DFT results

Within DFT (PBEsol), InSeO₃F (P2₁/m) is found to have a total (electronic + ionic) dielectric constant of 8.7.

GaAlBP₃ (Imm2) was studied in HSEsol, where its electron effective mass equals 0.35 m_0.

Within PET-OMat-S (machine-learned potential), TaZn₂Si (P4/mmm) is found to have a G_VRH of 49.22 GPa, a Hill-averaged Young's modulus of 131.3 GPa, an elastic stiffness constant C11 of 185.6 GPa, an elastic stiffness constant C12 of 121.1 GPa, an elastic stiffness constant C13 of 106.0 GPa and an elastic stiffness constant C33 of 157.2 GPa.

Within HSE06 hybrid DFT, Ba₃La (Cmmm) is found to have a bulk modulus B0 of 11 GPa.